Calculated properties

amorphous InGaZnO4 with 6.9 OH/nm², band of the Si-H stretch of SiH2 bonded to two O (the higher in wavenumber of 2 such; one mode per cell) at the reacting site after the step O-H* + O-SiH2(NEt2)* → (O)2SiH2* + HNEt2 (earlier: SiH2(NEt2)2 binds at O-H and loses NEt2 as HNEt2), 1.2 nm² supercell by PBEsol (remark: not checked against measurements; one small patch, and a learned potential made the glass; the product may have lower forms) → IIR per cell (E ⊥ surface) 91 km/mol
Si(100)-(2×1), with one H on each dimer atom, band of the antisymmetric deformation of CH3 bonded to O (6 modes per cell) at the reacting site after the step Si-H* + Hf(OMe)4 → Si-Hf(OMe)3* + MeOH, 1.2 nm² cell by PBEsol (remark: not checked against measurements; the product may have lower forms; rough, from few k-points) → per-cell infrared absorption intensity summed over x and y in the surface plane 29 km/mol
α-cristobalite SiO2(101) with a single-silanol density of 4.9 nm⁻², band of the bend of OH bonded to Si (the lower in wavenumber of 2 such; one mode per cell) at the reacting site after the step Hf-O-H* + InMe3 → Hf-O-InMe2* + CH4 (earlier: HfCl4 binds at O-H and loses Cl as HCl, then H2O replaces the grafted group's Cl with OH, releasing HCl (three times)), 1.6 nm² supercell by PBEsol (remark: not checked against measurements; noisy force constants; the product may have lower forms; rough, from few k-points) → per-cell infrared absorption intensity summed over x and y in the surface plane 30 km/mol
hydroxylated monoclinic HfO2(-111), with 2.3 terminal OH and 2.3 bridging OH per nm², band of the Hf-O stretch of O bonded to two Hf and Ru (mixed with the skeletal bend at Hf bonded to six O; one mode per cell) at the reacting site after the step O-H* + Ru(EtCp)(dmpd) → O-Ru(EtCp)* + Hdmpd (dmpd = 2,4-dimethylpentadienyl), 1.3 nm² cell by r²SCAN+rVV10 (remark: not checked against measurements; the product may have lower forms; less sure, as it couples to atoms that were held) → IIR per cell (E ⊥ surface) 60 km/mol
(OH + H)/Ge(100)-(2×1) with one pair on every dimer and all pairs oriented alike along the row, band of the symmetric N-C stretch of CH3 bonded to N (3 modes per cell) at the reacting site after the step O-H* + Hf(NMe2)4 → O-Hf(NMe2)3* + HNMe2, 1.3 nm² supercell by rev-vdW-DF2 (remark: not checked against measurements; the product may have lower forms) → IIR per cell (E ⊥ surface) 8.4 km/mol
clean W(110), band of the antisymmetric deformation of CH3 bonded to Si (2 modes per cell) at the reacting site after the step SiMe3(NMe2) → SiMe3* + NMe2*, 1.1 nm² supercell by r²SCAN+rVV10 (remark: not checked against measurements; the product may have lower forms) → IIR per cell (E ⊥ surface) 0.3 km/mol
hydroxylated α-Al2O3(0001), with 15.3 bridging OH per nm², band of the bend of CH bonded to two C and Ru (the 4th highest in wavenumber of 5 such; 2 modes per cell) at the reacting site after the step O-H* + Ru(EtCp)2 → O-Ru(EtCp)* + EtCpH, 1.4 nm² cell by rev-vdW-DF2 (remark: not checked against measurements; the product may have lower forms) → IIR per cell (E ⊥ surface) 5.1 km/mol
clean Al(111), band of the skeletal bend at N bonded to two Al and two C (mixed with the symmetric Al-N stretch of N bonded to two Al and two C; one mode per cell) at the reacting site before the step SiMe3* → SiMe2* + Me* (earlier: SiMe3(NMe2) dissociates at its bond to NMe2), 1.1 nm² supercell by rev-vdW-DF2 (remark: not checked against measurements) → IIR per cell (E ⊥ surface) 4.2 km/mol